loss of one H atom from adsorbed BHBr2 to the Mo(321) surface, leaving BBr2* and H* by RPBE//rev-vdW-DF2 => activation barrier from the adsorbed reactant 0.54 eV, energy of the transition state relative to the gas-phase reactant -1.30 eV
dangling bond on a Si atom back-bonded to two Si atoms and one O atom near the HfO2/SiO2/Si(001) interface (model 2), 0.6 Å into the Si from interface 1, the upper (001) face of Si against SiO2 by HISS (remark: one site in one model; one charge is only metastable; the same calculation in HSE06 failed its lab check) => transition level above valence band of Si (0/-1) 1.45 eV
NH2-functionalized (101) face of α-cristobalite SiO2 (4.9 groups/nm²), band of the free N-H stretch of weakly hydrogen-bonded NH2 bonded to Hf and Si (one mode per cell) at the reacting site after the step N-H* + Hf(NEtMe)4 → N-Hf(NEtMe)3* + HNEtMe, 1.6 nm² cell by r²SCAN+rVV10 (remark: such values missed their lab check in r2SCAN+rVV10; one of several forms of this termination; the product may have lower forms) => harmonic wavenumber 3447 cm-1, harmonic wavenumber with D in place of H 2527 cm-1
cubic Ir (#225), open step edge parallel to [11-2] between (111) terraces, unreconstructed, one layer high, from the vicinal (465) surface with terraces 13.6 Å wide by RPBE on rescaled PBEsol geometries (remark: such dipoles came out smaller than the few measured ones) => step dipole moment per period (positive if it lowers the work function) 0.354 D
one Pt atom on free-standing single-layer h-BN with one missing B atom, under 4% biaxial tensile strain by rev-vdW-DF2 on r²SCAN+rVV10 geometries (remark: not checked against measurements; leaving the opening costs more) => barrier to pass through the sheet from where it lands 0.78 eV
dissociation of adsorbed Al(CH3O)I into adsorbed AlI and CH3O on the Al-terminated Al3Ta(110) surface by harmonic transition-state theory on r²SCAN+rVV10//rev-vdW-DF2 (remark: the same calculation in rev-vdW-DF2 missed its lab check on barriers; the surface itself rearranges; the saddle has no imaginary mode on a rigid slab) => log10 of the backward rate constant in s⁻¹ (300 °C, per site at unit coverages) 12.9
pseudomorphic Nb overlayer on Au(111) by DFT-PBEsol (remark: the same calculation in r2SCAN+rVV10 missed its lab check on wetting) => energy per atom to add monolayer 1 from the unstrained bulk metal (negative if it wets) 0.78 eV, energy per atom to add monolayer 2 from the unstrained bulk metal -0.07 eV, energy per atom to add monolayer 3 from the unstrained bulk metal 0.13 eV, change in surface energy from the first monolayer, against the bulk metal 1.74 J/m², energy per atom to bury the first monolayer under the substrate's top layer -0.90 eV
InGaZnO4 quenched into the amorphous state at 270 K ps⁻¹, In atom (bonded to 5 O; to 6 O without the defect; 2.15 Å from the defect) at an O vacancy holding one H (charge +1; as H on metal; the missing O was bonded to 2 In and 2 Ga; nearest metals Ga at 1.9 Å, In at 2.2 Å, Ga at 2.6 Å, In at 2.8 Å and In at 3.5 Å) by HSE06 on r²SCAN geometries (remark: such values missed their lab check, which had only other elements; a learned potential made the glass) => quadrupole coupling C_Q of ¹¹⁵In 242 MHz
gas-phase oxidative addition CuCp + NH3 → CuH(NH2)Cp by ωB97X-D3(BJ) (remark: a species has a lower, rearranged form; a species is a high-lying triplet, not what would really form) => Hirshfeld charge on the Cu in the product 0.46 e
F⁻-mediated hydrolysis of the Si–O linkage in the SiO2 model compound SiF3-OSiH3 under aqueous conditions, 3 further explicit waters, etchant at 1 mol/L, associative path by DLPNO-CCSD(T)/CBS//B3LYP-D4 plus ωB97M-V/SMD solvation (remark: this method missed its lab check) => Gibbs energy of the fourth intermediate relative to the separated reactants (adduct, 25 °C) -7.1 kJ/mol, Gibbs energy of the fifth intermediate relative to the separated reactants (adduct, 25 °C) 34.4 kJ/mol, Gibbs energy of the sixth transition state relative to the separated reactants (Si-O breaks, 25 °C) 31.9 kJ/mol, Gibbs energy of the product complex relative to the separated reactants (25 °C) 0.4 kJ/mol
orthorhombic NiSi (#62), vacancy-mediated Co diffusion, on Ni's site, paired with a vacancy of Ni, axes b < a < c by optB86b-vdW on r²SCAN geometries (remark: the same calculation in r2SCAN missed its lab check) => activation energy of diffusion at a fixed vacancy concentration 2.51 eV
gas-phase reaction SiCl3N(C(CH3)(NCH3))(CH3) → SiCl3NC(CH3)(NCH3) + CH3 by a collision-limit estimate on ωB97M(2)//PBE0-D3(BJ) with Lindemann falloff (remark: not checked against measurements) => log10 of an upper bound on the rate constant in s⁻¹ (300 °C, in 100 Pa of N2) -13.8
polar o-phase HfO2 with Zr replacing 25% of the cations plane by plane, in adjacent cation planes normal to its a axis, stress-free, Hf24Zr8O64 cell, single domain, axis 1 the long one and 3 along the polarization as counted from fluorite by DFT (LDA) (remark: not checked against measurements) => elastic constant C44 94 GPa, elastic constant C55 101 GPa, elastic constant C66 142 GPa
α-AlF3(01-12) with a single AlF3 ad-unit, reaction Al* + 3 F* + 3 H(Me2amd)(g) → Al(Me2amd)3(g) + 3 HF(g) (Me2amd = N,N'-dimethylacetamidinate) at the added Al atom (originally bonded to 5 F), 1.92 nm² cell by RPBE//r²SCAN+rVV10 (remark: r2SCAN+rVV10 missed its lab check on which materials etch) => overall reaction energy per atom removed 3.37 eV
gas-phase reaction Al(NEt2)3 → Al(NHEt)(NEt2)2 + C2H4 by PBE0-D3(BJ) (remark: not checked against measurements) => reaction enthalpy at 298 K 82.5 kJ/mol, reaction entropy at 298 K and 1 bar 185 J/(mol K)
bare Cu(111) versus methylated amorphous SiO2 (a model of SiOCH), with 2.8 Si-CH3 and 1.4 OH per nm², initial uptake of Si2Cl6 after the inhibitor (dimethylamino)trimethylsilane (100 Pa; a full layer wherever it stays), precursor at 10 Pa by transition-state theory on rev-vdW-DF2//r²SCAN+rVV10 (no better than guessing on published processes) (remark: this method missed its lab check on sticking probabilities; first steps on ideal surfaces, not a film's selectivity; one patch of a glass that a learned potential made; the slab may have a lower form; this approach missed its lab check on selectivity; uptake on Cu(111) may be too low; uptake on SiOCH may be too low) => log10 of the uptake rate on Cu(111) over that on SiOCH (250 °C) 7.3, log10 of the uptake rate on Cu(111) over that on SiOCH (400 °C) 5.9
amorphous oxide with a metal composition of In:Ga:Zn = 3:2:1, nearest metal to an H on metal at an O vacancy holding one H (charge -1; with two electrons trapped on metals) by DFT (r2SCAN) (remark: such values missed their lab check, which had only other elements; a learned potential made the glass; most sites may ionize in a larger cell; some sites include a lasting rearrangement of the glass; most sites are probably less stable than at charge +1) => size of the quadrupole coupling C_Q of ¹¹⁵In (mean over 4 sites where that is In) 242 MHz, size of the quadrupole coupling C_Q of ¹¹⁵In (lowest of 4 sites where that is In) 113 MHz, size of the quadrupole coupling C_Q of ¹¹⁵In (highest of 4 sites where that is In) 375 MHz, scatter (1σ) of the size of the quadrupole coupling C_Q of ¹¹⁵In (over 4 sites where that is In) 125 MHz
clean, distorted cubic TaN(100) surface, C atom (bonded to H, 2 C and Hf; one of 5 alike) of intact adsorbed HfCp(NMe2)3, coverage 0.65 per nm² by RPBE ΔSCF on r²SCAN+rVV10 geometries (remark: not checked against measurements; the thin slab distorts; the surface is metastable, as it has a lower form; the slab is probably too thin, so it may be 0.4 eV off; a bond of the surface opens; the hole is probably overscreened in this small cell; a charge-transfer final state, so the main line may lie higher) => core-level C 1s binding-energy shift (relative to C bonded to H, 2 C and Hf in gaseous HfCp(NMe2)3, after adding the adsorbate-free surface's work function) -1.49 eV
tetragonal (P42/nmc) ZrO2 with Te on 3.12% of the cation sites, stress-free, one quasi-random Zr31TeO64 cell by r²SCAN+rVV10 => mean Bader charge of Te 2.51 e, mean Bader charge of Zr 2.70 e, mean Bader charge of O -1.34 e
tetragonal CuAl2 (#140), V_Al–O complex, O next to 3 Al by RPBE on rescaled r²SCAN geometries (remark: not checked against measurements) => binding energy of interstitial O to the vacancy (positive if they attract, without zero-point energy) 0.37 eV, binding energy of interstitial O to the vacancy (positive if they attract, with zero-point energy from r2SCAN) 0.37 eV
TiN(001)–amorphous ZrO2–TiN(001) junction, mean line of the regular O atoms 3 to 5.5 Å from the metal in the amorphous ZrO2 in a stack by r²SCAN ΔSCF (remark: one small model of the interface; the stack has a lower, rebuilt form; the oxide's binding energies are probably too high) => core-level O 1s binding energy (from the Fermi level, calibrated to one measured line) 530.84 eV
4H-SiC, H–P defect pair (H_i–P_C), 4H polytype, charge 0, on the C site with 4 Si at 1.89 Å, atom: Si with 1 H at 1.54 Å, 3 C at 1.87 to 1.88 Å and 1 P at 2.23 Å, 1.5 Å from the defect by r²SCAN ΔSCF (remark: such values missed their lab check; the frozen core may make Si's shifts 10 to 20% too large) => core-level Si 2p binding-energy shift (relative to the same site in the perfect crystal) -0.52 eV, core-level Si 2p binding-energy shift (relative to the mean over Si's sites in the perfect crystal) -0.50 eV, initial-state part of the Si 2p shift (relative to the same site in the perfect crystal) -0.41 eV, final-state (screening) part of the Si 2p shift (relative to the same site in the perfect crystal) -0.11 eV
the aqueous cleavage of the Si-Cl bond of Si(SiH3)3-Cl (a cluster model of silicon after a halogen's etch) by HF2⁻, 3 further explicit waters, etchant at 1 mol/L, direct path with no adduct by ωB97M-V/SMD//B3LYP-D4 (remark: this method missed its lab check; the change with temperature is unreliable; rough, as its top isn't a saddle) => Gibbs energy barrier at 80 °C (largest rise from the reactants or any minimum reached first, even off the path) 67.0 kJ/mol, log10 of the Eyring rate per bond in s⁻¹ (80 °C, 1 mol/L of etchant) 3.0
indium-doped wurtzite AlN (25% of cation sites) with dopants filling consecutive basal planes in turn, stress-free, Al36In12N48 cell by r²SCAN+rVV10 => static permittivity perpendicular to c (at fixed strain) 8.96, static permittivity along c (at fixed strain) 9.73
perovskite phase of KTaO3, (001) film at +1% biaxial strain, space group Amm2, pseudocubic axes a ≤ b by PBEsol on r²SCAN+rVV10 geometries (remark: not checked against measurements) => mean Born effective charge of K along a 1.16 e, mean Born effective charge of K along b 1.16 e, mean Born effective charge of K along c 1.16 e, mean Born effective charge of Ta along a 8.34 e, mean Born effective charge of Ta along b 8.34 e, mean Born effective charge of Ta along c 8.71 e
Al (Fm-3m), interstitial N at the 1/2⟨110⟩ edge dislocation, Burgers vector 1/2⟨110⟩, line along ⟨112⟩, glide plane (111), one defect per 9.8 Å of line by r²SCAN on PBEsol geometries (remark: this method missed its lab check) => binding energy to the dislocation (positive if they attract) 0.47 eV
Si-I, Ge interstitial, net spin 0 μB at charge +2 and 1 μB at charge +1 by hybrid DFT (HSE06) (remark: one charge is never the lowest (negative U); from an extrapolated curve; such barriers missed their lab check, and real ones can be far lower) => classical capture barrier from the configuration-coordinate curves (electron capture at charge +2) 0.07 eV, Marcus capture barrier (electron capture at charge +2) 0.02 eV, Marcus capture barrier (hole capture at charge +1) 0.52 eV
amorphous In-Zn oxide (In:Zn = 1:5), O atom (bonded to 1 In and 3 Zn; 3.35 Å from the defect) at interstitial H (charge -1; as a hydroxyl; nearest metals Zn at 2.4 Å, Zn at 2.5 Å, In at 2.6 Å, Zn at 2.7 Å and In at 2.9 Å) by DFT (r2SCAN) (remark: such values missed their lab check; a learned potential made the glass; it may ionize in a larger cell; metals trap two of the electrons, and in HSE06 such forms are almost never as stable as charge +1) => quadrupole coupling C_Q of ¹⁷O -2.26 MHz, field-gradient asymmetry η 0.22
+2 charge state of the peroxide created when holes self-trap in amorphous 5:1:3 In-Ga-Zn oxide by hybrid DFT (HSE06) (remark: a learned potential made the glass; not checked against measurements, and a related check on crystals missed) => standard deviation over sites at the top of the valence band of the transition level (+2/0) 0.13 eV, standard deviation over sites at the top of the valence band of the transition level above valence band (+2/0) 0.16 eV
a shorted capacitor of tetragonal (P4mm) PbTiO3 (001) between RuO2-ended SrRuO3(001) electrodes, 13 cation planes thick, ending in PbO, cubic perovskite SrRuO3 strained to fit the film, abrupt single-domain model, at the interface that the polarization points toward by r²SCAN+rVV10 (remark: not checked against measurements) => areal density of contacts from the film's Pb to the electrode's Sr 6.6 per nm², shortest length of contacts from the film's Pb to the electrode's Sr 3.90 Å, mean length of contacts from the film's Pb to the electrode's Sr 3.90 Å
the aqueous conversion of [Cu(C2H7O7P2)(H2O)4]⁺ (octahedral, doublet, ligand bound by 1 alcohol OH and 1 phosphoryl O, protonated at coordinated alcohol O and phosphoryl O ×3) to [Cu(C2H7O7P2)(H2O)3]⁺ (square pyramidal, doublet, ligand bound by 2 phosphoryl O, protonated at alcohol O and phosphoryl O ×3), balanced by liquid water; ligand, in any protonation state: 1-hydroxyethane-1,1-diphosphonate by r²SCAN-D4/SMD//B3LYP-D4 with no outer waters (remark: not checked against measurements) => standard Gibbs energy change at 25 °C 7.0 kJ/mol
gas-phase ion-pair formation e⁻ + MgCp(SMe) → MgCp⁺ + SMe⁻ + e⁻ by ωB97M-V//ωB97X-D3(BJ) (remark: not checked against measurements) => thermochemical threshold energy at 0 K 7.98 eV